Compound; Symmetry; Case; Functional; Volume [Å³ per atom]
NiAl₂Cu₃O₆; C2/m; -; HSE06 hybrid DFT; 10.3
ReRh2; Cmcm; -; AM05; 13.7
GaRh₂CaSi; I4mm; 5 GPa; OFR2; 16.5
IrLa₂Ca; R3m; 6 GPa; SOGGA; 29.5
Ti4NbVSi4; P4/m; -; rMS-RPBEl; 15.1
Sn₂PbZnS₂Se₂; P2/m; -; DFT-LDA; 23.0
RuW₂Ta₃; P3m1; -; MS0; 16.1
GaIr₂Hf; I4/mmm; -; DFT-LDA; 15.0
ordered Sc₀.₇₅In₀.₂₅N; Pm3̄m; 2.5 GPa; DFT (PBEsol); 11.4
CdNi₄Yb; F4̄3m; under biaxial strain of -3% in the (111) plane; HSE06 hybrid DFT; 13.7
SnZnPb₂Se₄; P2/m; -; r2SCAN meta-GGA; 26.1
CoGe₂; Fm3̄m; -; DFT-LDA; 14.3
Al₂Ga₂N₃Sb; Cmm2; -; PET-OMAD-S (machine-learned potential); 14.5
TiTa2Mo; F-43m; -; DFT (PBEsol); 16.6
CsNaMoCl6; P312; -; DFT (PBEsol); 33.2
Cu₂ScLa; Fm3̄m; -; PET-OMAD-S (machine-learned potential); 20.1